PBE predicts that TaCoGe in F-43m has a magnetic moment of 0.0 μB/atom.
r2SCAN predicts that Hf₂SnN MAX phase in P6₃/mmc has a magnetic moment of 0.0 μB/atom.
PBE gives PrRh2Si2 in I4/mmm (remark: 4f moments left out) a magnetic moment of 0.0 μB/atom.
r²SCAN+rVV10 predicts that MnGeTe₃ in R-3 has a magnetic moment of 0.8 μB/atom.
PBE gives Ta3V2Si3 in P63/mcm a magnetic moment of 0.0 μB/atom.
r²SCAN+rVV10 gives SmZn₅ in F-43m (remark: 4f moments left out) a magnetic moment of 0.0 μB/atom.
r2SCAN predicts that KBeP in P2₁3 has a magnetic moment of 0.0 μB/atom.
HSE06 predicts that tribarium silicate in P-43m has a magnetic moment of 0.0 μB/atom.
r2SCAN gives tungsten(V) oxide in C2/c a magnetic moment of 0.0 μB/atom.
r2SCAN gives Sr₃Ga₂P₄ in Pnnm a magnetic moment of 0.0 μB/atom.
r2SCAN predicts that LiHgVO₄ in I2₁2₁2₁ has a magnetic moment of 0.0 μB/atom.
PBE predicts that Cs₂AgI in R-3m has a magnetic moment of 0.0 μB/atom.